DFT results

At the r²SCAN+SOC level, Cl at the Se position (site 4 of 7) in Hf₃Ta₂S₃Se₇ [P3m1] (1 in every 21 substituted) shows a density of states within about 0.4 eV of the Fermi level of 0.352 states/eV per atom.
According to DFT (PBEsol), Y at the Sc position in UScS₃ [Cmcm] (1 in every 6 substituted) has a density of states within about 0.4 eV of the Fermi level of 1.319 states/eV per atom, a spin polarisation near the Fermi level of 79.42 %, a net spin moment of the cell of 14.63 μB and a largest spin moment on one atom of 2.031 μB.
At the MS-PBEl level, Ti₂Si [P-62m] shows a density of states within about 0.4 eV of the Fermi level of 0.664 states/eV per atom.
According to HISS, Ba2CaAu [P4/mmm] has a density of states within about 0.4 eV of the Fermi level of 0.852 states/eV per atom.
At the r2SCAN meta-GGA level, Zn at the Al position (site 4 of 6) in Ru₂NiAgAl₆ [C2] (1 in every 18 substituted) shows a density of states within about 0.4 eV of the Fermi level of 0.221 states/eV per atom.
According to r²SCAN+SOC, AuAg₃In₈ [Pm-3m] has a density of states within about 0.4 eV of the Fermi level of 0.345 states/eV per atom.
According to HSE06 hybrid DFT, Ni substituting for Zn in LaPt2Zn2 [I4/mmm] (1 in 10) has a density of states within about 0.4 eV of the Fermi level of 0.388 states/eV per atom.
At the r²SCAN+D3(BJ) level, a neutral Te vacancy (site 2 of 5) in Hf₂Pt₃Se₅Te₅ [P1] (calculated in a cell of 30 atoms) shows a density of states within about 0.4 eV of the Fermi level of 0.180 states/eV per atom.
At the r²SCAN+SOC level, La substituting for Ba in Ba3Mg4Zn4 [I-42m] (1 in 9) shows a density of states within about 0.4 eV of the Fermi level of 0.770 states/eV per atom.
At the WC level, Nb substituting for Mo in Ba2MoCrO6 [Fm-3m] (1 in 4) shows a density of states within about 0.4 eV of the Fermi level of 0.217 states/eV per atom, a spin polarisation near the Fermi level of -76.11 %, a net spin moment of the cell of 9 μB and a largest spin moment on one atom of 2.435 μB.
At the BEEF-vdW level, neutral H at an interstitial site in Fe₁₃Ga₉ [C2/m] (calculated in a cell of 44 atoms) shows a density of states within about 0.4 eV of the Fermi level of 0.721 states/eV per atom, a spin polarisation near the Fermi level of -45.51 %, a net spin moment of the cell of 55.87 μB and a largest spin moment on one atom of 2.401 μB.
At the SOGGA level, Ga at the Cu position (site 1 of 2) in Ba₂Cu₃O₄Br₂ [Fmmm] (1 in every 9 substituted) shows a density of states within about 0.4 eV of the Fermi level of 0.183 states/eV per atom, a spin polarisation near the Fermi level of 21.69 %, a net spin moment of the cell of 1.731 μB and a largest spin moment on one atom of 0.480 μB.